Computed values

Compound	Space group	Case	Functional	Remark	Result
4H-SiC	P63mc	Ga on C's site, 4H polytype, hexagonal (h) C site, neutral, 1 unpaired electron	GGA-PBEsol	rough, as its electronic state depends on the k-points; sensitive to a small gap between the defect's levels	Ga–Si stretching force constant for the nearest Si atom 15.3 eV/Å²; radial Ga–Si force constant kr (2nd closest neighbouring Si atom) 13.2 eV/Å²; Ga–Si stretching force constant for the 3rd to 4th nearest Si atoms 12.5 eV/Å²
wet-etch step in which aqueous F⁻ breaks the Ti-O bond of the TiO₂ cluster model Ti(OH)₃-OTi(OH)₃	-	no further explicit waters, etchant at 1 mol/L, a path on which the metal first binds the new group	r²SCAN-D4/SMD//B3LYP-D4	this method missed its lab check; the metal has fewer neighbors than in many solids, so may react far more easily than its film; the metal may hold too few waters; with so few waters the barrier may be far off; ωB97M-V's barriers on metals are below measured ones; forms with a further bridge, which can be much lower, were left out	Δ‡G at 25 °C (greatest increase from the reactants or any preceding local minimum) 46.5 kJ mol⁻¹; decadic logarithm of the Eyring–Polanyi rate per bond in s⁻¹ at 25 °C with etchant at 1 mol dm⁻³ 4.6
hexagonal 2H-MoTe₂ (P63/mmc) with Mo sites 4.17% occupied by V (5.4×10²⁰ dopants/cm³)	-	bulk layered structure, periodically repeated neutral impurities, r2SCAN+rVV10 lattice of the pure host, spin-orbit coupling not included	TASK on r²SCAN+rVV10 geometries	not checked against measurements	number of delocalised holes introduced per dopant 1
Na₂Si₂O₅ (amorphous)	-	reaction Na-O + NH3 → Na-NH2 + H-O of one molecule with one Na-O bond, single 2.27 Å bond chosen for low ETS, 4 O around the attacked Na, 1 Si and 3 Na around the leaving O, whose other bonds make 88°, 120° and 139° with this one	r²SCAN+rVV10	not checked against measurements; a learned potential made the glass; other bonds change too; the search is unsure in glasses with a metal; includes a lasting rearrangement of the glass	relative energy ΔE of the reactant complex (free gas + empty glass = 0) -0.86 eV
interstitial C near the SiO₂/4H-SiC interfaces on both polar faces	-	SiO₂/4H-SiC interface #2 (C-face, (0001̄)), 4.5 Å on the amorphous SiO₂ side, neighbours 1 O + 1 Si for q = +2 and 1 O + 2 Si for q = -2	HISS	one site in one model; includes a wider rearrangement of the stack; its rebonding leaves an atom further out short of a bond; involves a charge that breaks a bond of the interface's own; not converged with the cell's size; the same calculation in HSE06 missed its lab check	U_eff (q = 0) 2.59 eV; U_eff (q = -1) 1.21 eV
gas-phase dissociation Ti(NHMe)(NMe2)3 → Ti(NMe2)3 + NHMe	-	-	r²SCAN-D4//ωB97X-D3(BJ)	not checked against measurements	bond dissociation energy D_0 3.54 eV
ScF₃(100) (5-fold-coordinated site)	-	ligand transfer F* + BBr3 → Br* + BFBr2, which hands Br to a top Sc atom (originally bonded to 5 F), lateral cell area of 1.62 nm²	RPBE//r²SCAN+rVV10	not checked against measurements	energy of the lowest-energy bound state located relative to the separated reactants -0.64 eV; energy of the separated products relative to the most strongly bound state found 0.31 eV
hydroxylated (101) face of α-cristobalite SiO₂ with 4.9 OH nm⁻² present as single silanols	-	band of the O-H stretch of OH bonded to Hf (mixed with the O-H stretch of OH bonded to Hf and In; one mode per cell) at the reacting site after the step Hf-O-H* + InMe3 → Hf-O-InMe2* + CH4 (earlier: HfCl4 binds at O-H and loses Cl as HCl, then H2O replaces the grafted group's Cl with OH, releasing HCl (three times)), lateral cell size 1.6 nm²	GGA-PBEsol	not checked against measurements; noisy force constants; the product may have lower forms	absolute IR intensity A per cell (E-field perpendicular to the surface) 1.2 km/mol
adsorbed Hf(CH₃O)(CH₃) on the silicon-terminated (210) surface of HfSi (indexed with b < c < a)	-	-	rev-vdW-DF2	-	net charge of the adsorbed species by Bader analysis 0.04 e; change in work function due to adsorption of one adsorbate per 1.07 nm² -0.93 eV; upper end of the adsorbate's harmonic vibrational spectrum 2979 1/cm
NH₂/NH-terminated β-Si₃N₄(0001) (6.0 NH₂ nm⁻², 6.0 NH nm⁻²)	-	band of the bend of NH bonded to two Si (3 modes per cell) at the reacting site before the step N-H* + HfCl4 → N-HfCl3* + HCl, lateral cell size 1.5 nm²	r²SCAN+rVV10	not checked against measurements	absolute IR intensity A per cell (E-field perpendicular to the surface) 35 km/mol
HfSiO₄ (amorphous)	-	reaction Si-O + NH3 → Si-NH2 + H-O of one molecule with one Si-O bond, one 1.62 Å bond taken as typical, in a 138° Si–O–Si linkage with 4 O on the attacked Si and 2 Si on the leaving-group O, on reaching the transition state	r²SCAN+rVV10	a learned potential made the glass; other bonds change too	imag. freq. (rest of host fixed) 415 1/cm; distance between the attacked Si and the leaving O 2.00 angstrom; Si–N distance (attacked atom to the molecule's N) 1.85 angstrom; interatomic distance between the reacting molecule's N and the migrating H 1.43 angstrom; distance d(O–H) between the leaving and transferred atoms 1.09 angstrom
reaction Al(EtCp)Cl2* → Al(EtCp)Cl* + Cl* on Al/Ru-terminated RuAl(110)	-	-	RPBE//rev-vdW-DF2	an adsorbate's ring lies on the surface, and has nearly left its metal	ETS − EIS, with the adsorbed reactant as initial state 0.46 eV
MoO₂I₂ adsorbed on CO-precovered Mo(321) with 7.2 CO per nm²	-	simulation cell of 1.11 nm² in the surface plane	rev-vdW-DF2	the layer rearranges into a higher form than its reference, and a lower one may exist; it may split as it lands	d_min(Mo_ads-Mo_surf) 2.53 angstrom; d_min(I–Mo), adsorbate I to surface Mo 2.77 angstrom; d_min(O–Mo), adsorbate O to surface Mo 2.02 angstrom; longest Mo-I bond length in the adsorbate 3.13 angstrom; longest Mo-O bond length in the adsorbate 2.08 angstrom
HfO2 on Si(001)	-	O vacancy (charge +1; spin moment 1 μB; 3.2 Å into the amorphous HfO2 from the interface; nearest its centre are Hf at 2.1 Å, Hf at 2.2 Å and Hf at 2.4 Å) in a stack	PBEsol on HSE06 geometries	atoms' shifts narrowly missed their lab check; one small model of the interface	initial-state Hf 4f binding energy shift due to the defect, for a single atom 2.1 Å from the defect centre 0.43 eV; initial-state Hf 4f binding energy shift due to the defect, for a single atom 2.2 Å from the defect centre 0.37 eV; initial-state Hf 4f binding energy shift due to the defect, for a single atom 2.4 Å from the defect centre 0.17 eV; initial-state O 1s binding energy shift due to the defect, for a single atom 2.5 Å from the defect centre 0.46 eV; initial-state O 1s binding energy shift due to the defect, for a single atom 2.6 Å from the defect centre 0.45 eV; initial-state contribution to the defect-induced O 1s binding-energy shift ΔEB of an individual atom 2.8 Å from the defect center (algebraically lower of 2 distinct shifts at that distance) 0.19 eV
amorphous In-Ga-Zn oxide (In:Ga:Zn = 2:3:1)	-	In atom (bonded to 6 O; 2.62 Å from the defect) at interstitial H (charge +1; as a hydroxyl; nearest metals Ga at 2.3 Å, Ga at 2.6 Å, In at 2.6 Å, In at 3.0 Å and Ga at 3.0 Å)	r2SCAN meta-GGA	such values missed their lab check, which had only other elements; a learned potential made the glass	¹¹⁵In NQCC (C_Q) -332 MHz; asymmetry ηQ of the quadrupole coupling tensor 0.43
β-Ga₂O₃	-	Bi replacing Ga (Bi_Ga), on Ga bonded to 6 O at 2.00 Å on average, magnetization 1 μB per cell at charge +1 and 0 μB per cell at charge 0	DD-r²SCAN	the host also self-traps holes; such barriers missed their lab check, and real ones can be far lower	classical barrier for hole capture at charge state 0 (configuration-coordinate diagram) 0.94 eV; Marcus-theory energy barrier to hole capture, initial charge 0 0.70 eV
adsorbate-free Ir(111)	-	band of the Ir-H stretch of IrH bonded to 9 Ir and Si (one mode per cell) at the reacting site before the step SiH2Cl* → SiH2* + Cl* (earlier: SiH2Cl2 dissociates at its bond to Cl), lateral cell size 1.0 nm²	rev-vdW-DF2	not checked against measurements; one H had left the Si atom beforehand, which the equation doesn't show	absolute IR intensity A per cell (E-field perpendicular to the surface) 0.2 km/mol
zinc-blende GaAs	F-43m	As on Ga's site next to N on As's site, charge 0, C3v symmetry, local vibrational mode: the highest of 2, 2-fold degenerate	RPBE at r²SCAN's lattice	-	harmonic wavenumber for a supercell of 64 lattice sites with single-k-point sampling 594 1/cm
Ge interstitial in a-SiBCN with 8% H	-	charge state 0, averaged over the lowest-energy site in each cell	r²SCAN+rVV10 on r²SCAN geometries	not checked against measurements; the glass is a bond-switching model; the guest binds to a flaw of the glass in some cells; the glass settled further in some cells	E_sol (ref. bulk Ge) -0.42 eV; solution energy relative to an isolated Ge atom -4.48 eV
adsorbed N atom on the Ru(101̄0) surface	-	least strongly bound atom of the N adlayer (10.1 nm⁻², 7 per cell), lowest-energy site, other adatoms remaining on the surface	rev-vdW-DF2	metastable, as a structure with two adatoms bonded lies lower	maximum displacement of a substrate atom due to all N atoms in the supercell 1.03 angstrom; E_strain of the host lattice (whole cell, due to all N atoms) 3.02 eV
gaseous Te(NCO)2	-	name: bis(isocyanato)tellurium	binary-encounter-Bethe (BEB) theory on G0W0 levels//ωB97X-D3(BJ)	not checked against measurements	electron-impact total ionization cross section (TICS) at 10 eV 0.273 Å²; electron-impact total ionization cross section (TICS) at 12 eV 0.794 Å²; electron-impact total ionization cross section (TICS) at 15 eV 2.10 Å²; electron-impact total ionization cross section (TICS) at 20 eV 4.75 Å²; electron-impact total ionization cross section (TICS) at 30 eV 8.93 Å²; electron-impact total ionization cross section (TICS) at 50 eV 12.6 Å²
gaseous α-terpinene	-	name: 1-isopropyl-4-methyl-1,3-cyclohexadiene	binary-encounter-Bethe (BEB) theory on G0W0 levels//ωB97X-D3(BJ)	not checked against measurements	electron-impact total ionization cross section (TICS) at 50 eV 25.9 Å²; electron-impact total ionization cross section (TICS) at 70 eV 27.2 Å²; electron-impact total ionization cross section (TICS) at 100 eV 26.3 Å²; electron-impact total ionization cross section (TICS) at 200 eV 20.6 Å²; electron-impact total ionization cross section (TICS) at 500 eV 11.9 Å²; electron-impact total ionization cross section (TICS) at 1000 eV 7.20 Å²
monoclinic HfO₂	#14	defect pair of Ti replacing Hf and Mg replacing Hf (Ti_Hf–Mg_Hf), charge 0, atom: Mg with 7 O at 2.03 to 2.40 Å, part of the defect	r2SCAN meta-GGA	-	net Bader charge on Mg in the ground state 1.71 e
(110) ZnF₂ surface	-	reaction Zn* + F* + Htfac(g) → Zn(tfac)* + HF(g) (tfac = trifluoroacetylacetonate) at a top Zn atom (originally bonded to 5 F), lateral cell area of 1.65 nm²	r²SCAN+rVV10	not checked against measurements	ligand-uptake reaction energy -0.41 eV